Simulation summary

clean m-HfO$_2$($\bar{1}$11), one impact of a neutral 25 eV Xe atom, 0 K slab, normal-incidence trajectory whose line lies 0.80 Å from O 1.2 Å under the top and 1.59 Å from Hf 1.2 Å under the top, taken at the projectile's force maximum; r2SCAN molecular dynamics (remark: one trajectory, not a mean); force on the projectile 25.3 eV/Å; distance from the projectile to the nearest Hf atom 2.10 Å; depth of the projectile (below the host's highest atom, negative above it) -0.09 Å; kinetic energy of the projectile 7.96 eV